First-principles data

aqueous [Ir(OH)(H2O)5]²⁺, octahedral, singlet; B3LYP-D4/C-PCM with no outer waters; bond length from Ir to hydroxide 1.996 Å; shortest bond length from Ir to water 2.063 Å; longest bond length from Ir to water 2.134 Å
θ-Al2O3, As_i defect, in the lowest form on its migration path; r2SCAN (remark: a rival form or path lies close; not checked against measurements); lowest principal value of the elastic dipole (positive if it expands the crystal) (charge -1, Fermi level at the valence band top) 30.5 eV; middle principal value of the elastic dipole (positive if it expands the crystal) (charge -1, Fermi level at the valence band top) 32.6 eV; highest principal value of the elastic dipole (positive if it expands the crystal) (charge -1, Fermi level at the valence band top) 44.6 eV
dried a-SiO2 with strained, exposed Si atoms and 1.4 free OH groups per nm², P atom (bonded to 3 O and C) of intact adsorbed BuPO3H2, coverage 0.69 per nm²; PBEsol ΔSCF on r²SCAN+rVV10 geometries (remark: not checked against measurements; one small patch, and a learned potential made the glass; the surface is metastable, as it has a lower form; at best metastable, as a reacted form is lower); core-level P 2p3/2 binding-energy shift (relative to P bonded to 3 O and C in gaseous BuPO3H2) 1.26 eV
amorphous InGaZnO4, O atom (bonded to 1 In and 2 Ga; 3.62 Å from the defect) at interstitial H (charge -1; as H on metal; nearest metals Ga at 1.6 Å, Zn at 2.9 Å, Ga at 3.2 Å, In at 3.2 Å and Ga at 3.3 Å); HSE06 on r²SCAN geometries (remark: such values missed their lab check; a learned potential made the glass; usually not the lowest form at this charge); quadrupole coupling C_Q of ¹⁷O 4.93 MHz
amorphous indium gallium zinc oxide with an atomic ratio of In:Ga:Zn = 1:1:4, O atom (bonded to 1 In and 3 Zn; 3.02 Å from the defect) at interstitial H (charge -1; as H on metal; nearest metals Zn at 1.7 Å, In at 1.9 Å, Zn at 2.5 Å, In at 2.9 Å and Zn at 3.2 Å); r2SCAN (remark: such values missed their lab check; a learned potential made the glass; usually not the lowest form at this charge); quadrupole coupling C_Q of ¹⁷O -2.00 MHz; field-gradient asymmetry η 0.53
reaction cod* → cyclo[CH2CH2CHCHCH2CHCHCH]* + H* on Al-terminated θ-CuAl2(001), cod: 1,5-cyclooctadiene; rev-vdW-DF2 (remark: not checked against measurements); reaction energy (each species adsorbed separately) 0.14 eV
Mo [Im-3m], W migration by the vacancy mechanism, on Mo's site, paired with a vacancy of Mo; PBEsol on r²SCAN geometries (remark: the same calculation in r2SCAN missed its lab check on differences between solutes); activation energy of diffusion with equilibrium vacancies 4.45 eV; activation energy of diffusion at a fixed vacancy concentration 1.47 eV
bare Cu(111), ordered monolayer of the alcohol C4H10O (R-OH → RO* + ½ H2, R = butyl), 4.55 molecules per nm², 1 per cell; r²SCAN+rVV10 on rev-vdW-DF2 geometries (remark: not checked against measurements); reaction energy per molecule (from the uncoated surface and the gas, negative if favourable) -0.68 eV; work function of the uncoated surface 4.94 eV
gas-phase reaction Si(CH3)3(OCH3) + C6H5OH → Si(CH3)3(OC6H5) + CH3OH, second reactant: a molecular model of a phenolic hydroxyl; surface modeled: an oxidised carbon mask, or a resist; r²SCAN-D4//ωB97X-D3(BJ) (remark: not checked against measurements); activation enthalpy at 298 K (from separated reactants, singlet path) 109.3 kJ/mol
disordered RuO2 layer on Ru(0001), with 3.8 OH per nm² (a model of ruthenium's native oxide), reaction Ru(tmm)(CO)3 → Ru(tmm)(CO)2* + CO (Ru(tmm)(CO)3 = tricarbonyl(trimethylenemethane)ruthenium), 1.57 nm² cell; RPBE//r²SCAN+rVV10 (remark: not checked against measurements; its electronic state is in doubt; one patch of a glass that a learned potential made; other bonds change too); reaction energy (from the separated reactants to the separated products) 1.40 eV
MgO [Fm-3m], Be on Mg's site, neutral, Be relaxed off the site; PBEsol; distance from Be to O (the 3 nearest O among the neighbors of Be and of its starting site) 1.69 Å; stretching force constant between Be and O (the 3 nearest O among the neighbors of Be and of its starting site) 3.1 eV/Å²; distance from Be to O (the 4th to 6th nearest O among the neighbors of Be and of its starting site) 2.50 Å; stretching force constant between Be and O (the 4th to 6th nearest O among the neighbors of Be and of its starting site) -2.7 eV/Å²
Si(NHSiH3)(NH2)2-NH2 + HF reaction in water (Si–N bond breaking, silicon nitride cluster model), 3 further explicit waters, etchant at 1 mol/L, associative path; DLPNO-CCSD(T)/CBS//B3LYP-D4 plus ωB97M-V/SMD solvation (remark: this method missed its lab check; ωB97M-V's Si-N barriers are far below those from measured etch rates); Gibbs energy barrier at 25 °C (largest rise from the reactants or any minimum reached first) 16.1 kJ/mol; log10 of the Eyring rate per bond in s⁻¹ (25 °C, 1 mol/L of etchant) 10.0